Bi₄Ti₃O₁₂ in Aea2, No. 41 by DFT-r2SCAN => n-type DOS effective mass 2.5 mₑ, effective density of states at the conduction band edge at room temperature 9.7e+19 per cm³, spacing of the two lowest CBs 0.00 eV, mh* 1.8 mₑ, effective hole mass for density of states calculations 2.1 mₑ, Nv at room temperature 7.7e+19 per cm³
Co₃Mn₃Ti₂O₁₆ in Cm, No. 8 by r2SCAN+U => n-type DOS effective mass 15 mₑ, effective density of states at the conduction band edge at room temperature 1.5e+21 per cm³, ΔE to next CB (same spin) 0.01 eV, mh* 18 mₑ, effective hole mass for density of states calculations 14 mₑ, Nv at room temperature 1.3e+21 per cm³
Cs₃Bi₃NpSe₈ in R-3m, No. 166 by r2SCAN+rVV10 => n-type DOS effective mass 6.9 mₑ, effective density of states at the conduction band edge at room temperature 4.5e+20 per cm³, ΔE to next CB (same spin) 0.00 eV, mh* 0.93 mₑ, effective hole mass for density of states calculations 0.98 mₑ, Nv at room temperature 2.4e+19 per cm³
Gd₃CuGeS₇ in P6₃, No. 173 by DFT-r2SCAN => n-type DOS effective mass 2.1 mₑ, effective density of states at the conduction band edge at room temperature 7.7e+19 per cm³, ΔE to next CB (same spin) 0.07 eV, exchange splitting between the conduction band minima of the two spin channels 0.01 eV, mh* 1.4 mₑ, effective hole mass for density of states calculations 1.7 mₑ
K2WF7 in C2/c by r2SCAN+U => n-type DOS effective mass 9.4 mₑ, effective density of states at the conduction band edge at room temperature 7.2e+20 per cm³, ΔE to next CB (same spin) 0.00 eV, exchange splitting between the conduction band minima of the two spin channels 0.63 eV, mh* 48 mₑ, effective hole mass for density of states calculations 13 mₑ
GdHCl₂ in P6₃/mmc, No. 194 by r2SCAN+rVV10 => n-type DOS effective mass 24 mₑ, effective density of states at the conduction band edge at room temperature 3e+21 per cm³, ΔE to next CB (same spin) 0.00 eV, mh* 1.9 mₑ, effective hole mass for density of states calculations 2.1 mₑ, Nv at room temperature 7.7e+19 per cm³
Ba3InCmS6 in R-3c by r2SCAN+rVV10 => n-type DOS effective mass 0.79 mₑ, effective density of states at the conduction band edge at room temperature 1.8e+19 per cm³, ΔE to next CB (same spin) 0.10 eV, mh* 2.6 mₑ, effective hole mass for density of states calculations 3.7 mₑ, Nv at room temperature 1.8e+20 per cm³
ZrP₂S₆ in Fdd2, No. 43 by r2SCAN+rVV10 => n-type DOS effective mass 5.4 mₑ, effective density of states at the conduction band edge at room temperature 3.2e+20 per cm³, spacing of the two lowest CBs 0.00 eV, mh* 2.2 mₑ, effective hole mass for density of states calculations 5.0 mₑ, Nv at room temperature 2.8e+20 per cm³
KNaCdTe₂ in I-4m2, No. 119 by r2SCAN+rVV10 => n-type DOS effective mass 0.19 mₑ, effective density of states at the conduction band edge at room temperature 2e+18 per cm³, spacing of the two lowest CBs 1.43 eV, mh* 0.56 mₑ, effective hole mass for density of states calculations 2.4 mₑ, Nv at room temperature 9.3e+19 per cm³
C₆H₁₄F₂MoN₂O₄ in C2/c, No. 15 by r2SCAN+rVV10 => n-type DOS effective mass 20 mₑ, effective density of states at the conduction band edge at room temperature 2.3e+21 per cm³, spacing of the two lowest CBs 0.00 eV, mh* 11 mₑ, effective hole mass for density of states calculations 9.0 mₑ, Nv at room temperature 6.8e+20 per cm³
Fe2WO6 in Pnnm by r2SCAN+U => n-type DOS effective mass 2.9 mₑ, effective density of states at the conduction band edge at room temperature 1.3e+20 per cm³, ΔE to next CB (same spin) 0.13 eV, mh* 1.3 mₑ, effective hole mass for density of states calculations 1.3 mₑ, Nv at room temperature 3.7e+19 per cm³
pyrochlore La₂Hf₂O₇ in Fd-3m, No. 227 by DFT-r2SCAN => n-type DOS effective mass 12 mₑ, effective density of states at the conduction band edge at room temperature 9.9e+20 per cm³, spacing of the two lowest CBs 0.00 eV, mh* 1.5 mₑ, effective hole mass for density of states calculations 3.1 mₑ, Nv at room temperature 1.4e+20 per cm³
Li₂Cr₂O₇·2H₂O in Cc, No. 9 by DFT-r2SCAN => n-type DOS effective mass 16 mₑ, effective density of states at the conduction band edge at room temperature 1.6e+21 per cm³, spacing of the two lowest CBs 0.00 eV, effective hole mass for density of states calculations 24 mₑ, Nv at room temperature 3e+21 per cm³, energy separation between the two highest valence bands 0.00 eV
Ac₂GeBr₂ in R-3m, No. 166 by r2SCAN+rVV10 => n-type DOS effective mass 1.5 mₑ, effective density of states at the conduction band edge at room temperature 4.5e+19 per cm³, spacing of the two lowest CBs 1.85 eV, mh* 1.1 mₑ, effective hole mass for density of states calculations 7.0 mₑ, Nv at room temperature 4.6e+20 per cm³
BaP3 in C2/m by DFT-r2SCAN => n-type DOS effective mass 0.63 mₑ, effective density of states at the conduction band edge at room temperature 1.3e+19 per cm³, spacing of the two lowest CBs 0.69 eV, mh* 0.99 mₑ, effective hole mass for density of states calculations 1.9 mₑ, Nv at room temperature 6.5e+19 per cm³
Mg2NiO3 in Immm by r2SCAN+U => n-type DOS effective mass 7.7 mₑ, effective density of states at the conduction band edge at room temperature 5.4e+20 per cm³, ΔE to next CB (same spin) 0.03 eV, mh* 1.9 mₑ, effective hole mass for density of states calculations 3.8 mₑ, Nv at room temperature 1.9e+20 per cm³